First-principles data

Compound	Symmetry	Theory	Remark	Result
C1 Hf4 N3 (011̄8)	R3̄m, No. 166	r²SCAN	-	energy of oxygen adsorption with the regularized-restored SCAN (r²SCAN) functional -1.59 eV
zinc-blende magnesium sulphide (110)	-	r2SCAN+rVV10	-	electron affinity at the semilocal level 2.62 eV; VBM depth below vacuum (semi-local functional) 6.83 eV
Ga4 Mn1 Ru5	P4/mmm, No. 123	r²SCAN	the magnetic order is undecided	total magnetic moment per atom 0.00 μB/atom
Cs1 Na1 Te1	P4/nmm, No. 129	HSE06+D3	-	computed E_gap 3.10 eV